Computed values

Within r2SCAN, Sr4Ni3PdSe8 (C2/m, No. 12) is found to have a mixing enthalpy with respect to Cmcm SrPdSe2 and Cmcm SrNiSe2 of 2.740 meV atom⁻¹.